Calculated properties

With WC, we obtain for a (110)-oriented monoclinic Ca₂RuRhO₆ surface (C2/m) (d_slab = 11.9 Å) (remark: doubtful) a workfunction of 4.62 eV. With hybrid DFT (HSE06), we obtain for a (001)-oriented tetragonal Hf₂Au₃ surface (P4/nmm) (d_slab = 14.9 Å) a workfunction of 3.96 eV. Calculations on the (0001) surface of Sr3RhN3 (P63/m) (7.9 Å film) with DFT (r2SCAN) yield a workfunction of 2.88 eV. With DFT-PBEsol, we obtain for the (112̄0) facet of rhombohedral KPtF₆ (potassium hexafluoroplatinate(V)) (R3̄) (d_slab = 7.4 Å) a workfunction of 8.28 eV. Calculations on a (100)-oriented orthorhombic UWC₂ surface (Pnma) (d_slab = 11.2 Å) with DFT (r2SCAN) yield a workfunction of 3.81 eV. With DFT-PBEsol, we obtain for a (110)-oriented tetragonal WPt₅Zn₄ surface (P4/mmm) (d_slab = 5.9 Å) a workfunction of 4.90 eV. Calculations on a (100)-oriented tetragonal RbK₂PtO₄ surface (I4̄m2) (d_slab = 15.8 Å) with DFT (r2SCAN) yield a workfunction of 4.59 eV. With DFT-PBEsol, we obtain for a (100)-cut slab of Sc₂Pt₂Ga (around 8 Å in thickness, indices relative to the ordered structure's axes, outermost Ga exchanged for Sn) a workfunction of 4.31 eV. Calculations on the (101) surface of IrIn2 (I4/mcm) (10.7 Å film) with mBEEF yield a workfunction of 4.52 eV. With HSEsol, we obtain for a (100)-oriented tetragonal ordered TiTa₀.₅Nb₀.₅N₂ surface (I4/mmm) (d_slab = 4.3 Å) (remark: doubtful) a workfunction of 2.58 eV. With DFT-PBEsol, we obtain for the (001) facet of orthorhombic Mn₃Si (trimanganese silicide) (Pmmn) (d_slab = 12.7 Å) (remark: doubtful) a workfunction of 4.66 eV. Calculations on a (010)-oriented monoclinic La₂AgSi surface (P2₁/m) (d_slab = 6.6 Å) with r²SCAN+rVV10 yield a workfunction of 2.90 eV. With HISS+SOC, we obtain for a (010)-cut slab of CsRbTlBi (slab thickness of about 9 Å, surface indexed in the ordered cell) a workfunction of 2.22 eV. Calculations on the (001) surface of ScFe4Si2 (P42/mnm) (9.3 Å film) with DFT-PBEsol yield a workfunction of 4.70 eV. Calculations on a (010)-oriented orthorhombic NbV₂W₃Mo₆ surface (Cmmm) (d_slab = 9.4 Å) with MS-PBEl yield a workfunction of 4.05 eV. Calculations on a (001)-oriented tetragonal Hf₅Bi₄ surface (I4/m) (d_slab = 3.8 Å) with DFT (r2SCAN) yield a workfunction of 4.20 eV.